When RbTl<sub>2</sub>CrBr<sub>6</sub> in R-3 is calculated with hybrid DFT (HSE06), the sizes of the largest moments within atomic spheres (Cr) is 2.92 μB.
We ran DFT (r2SCAN) on Ca<sub>3</sub>W<sub>2</sub>N<sub>6</sub> in I4/mmm and found that its elastic constant (C11) is 263 GPa, its elastic constant (C12) is 165 GPa, its elastic constant (C13) is 82.5 GPa, its elastic constant (C33) is 218 GPa, its elastic constant (C44) is 41.6 GPa and its elastic constant (C66) is 137 GPa.
When trigonal TlZnScCl₆ in P3̄1c is calculated with r²SCAN+rVV10, the mean Bader charge (Tl) is 0.80 e, the mean Bader charge (Zn) is 1.24 e, the mean Bader charge (Sc) is 2.02 e and the mean Bader charge (Cl) is -0.68 e.
When A15 Mo<sub>3</sub>Ir is calculated with DFT (r2SCAN), the interband ε2 (3 eV) is 23 and the interband ε2 (5 eV) is 17.
We ran DFT (r2SCAN) on Rb5ErMo4O16 in P2/c and found that its electrons per atom (filled shells, O 2p) is 4.8 and its band centre from the valence band top (filled shells, O 2p) is -1.58 eV.
We ran DFT (r2SCAN) on Y<sub>3</sub>RuO<sub>7</sub> in Amm2 and found that its field gradient Vzz (Ru) is 6.23 ×10²¹ V/m², its field gradient's asymmetry (Ru) is 0.34, its quadrupole coupling size (Ru) is 69.3 MHz and its highest NQR line (Ru) is 20.3 MHz.
When Dy(OH)<sub>2</sub>Cl in P2<sub>1</sub>/m is calculated with r²SCAN+rVV10 (remark: 4f levels left out), the energy above hull is 0.0 meV/atom and the density is 5.58 g/cm³.
When ordered Cs<sub>1.5</sub>Na<sub>0.5</sub>NpS<sub>3</sub> in C2/m is calculated with r²SCAN+rVV10, the sizes of spin moments (with spin-orbit coupling, Np) is 2.76 μB.
When Ir2ZnSi in Cmcm is calculated with DFT (r2SCAN), the resistivity times mean free path along worst axis is 32.0 ×10⁻¹⁶ Ω m².
When CaIr<sub>2</sub>SiAs in P4/nmm is calculated with DFT (r2SCAN), the field gradient Vzz (Ca) is 1.11 ×10²¹ V/m², the field gradient's asymmetry (Ca) is 0.00, the quadrupole coupling size (Ca) is 1.10 MHz, the highest NQR line (Ca) is 0.235 MHz, the field gradient Vzz (Si) is -2.51 ×10²¹ V/m² and the field gradient's asymmetry (Si) is 0.00.
When Sc<sub>4</sub>Sn<sub>2</sub>CN in P-3m1 is calculated with DFT (r2SCAN), the interband ε2 (0.5 eV) is 33, the interband ε2 (0.75 eV) is 28, the interband ε2 (1 eV) is 21, the interband ε2 (1.25 eV) is 19, the interband ε2 (1.5 eV) is 18 and the interband ε2 (2 eV) is 17.
When NbCo<sub>4</sub>Ir in F-43m is calculated with DFT (r2SCAN), the electrons per atom (filled shells, Nb 4d) is 4.5, the band centre from the Fermi level (filled shells, Nb 4d) is -2.99 eV, the electrons per atom (filled shells, Co 3d) is 7.7, the band centre from the Fermi level (filled shells, Co 3d) is -3.18 eV, the electrons per atom (filled shells, Ir 5d) is 8.0 and the band centre from the Fermi level (filled shells, Ir 5d) is -3.34 eV.
When NiAuAs<sub>2</sub> in P-3m1 is calculated with DFT (r2SCAN), the width of hyperbolic range is 0.00 eV and the mean interband ε2 from 800 to 2500 nm is 43.
When NH<sub>4</sub>CaCl<sub>3</sub> in Pmc2<sub>1</sub> is calculated with DFT (r2SCAN), the volume is 16.5 Å³/atom.
When TlV3S5 in C2/m is calculated with DFT (r2SCAN), the theoretical band gap with spin-orbit coupling is 0.00 eV.
When AcOCl in P4/nmm is calculated with r²SCAN + SOC, the valence spin splitting is 0.00 meV, the valence spin splitting coefficient α is 0.00 eV Å, the conduction spin splitting is 0.00 meV and the conduction spin splitting coefficient α is 0.00 eV Å.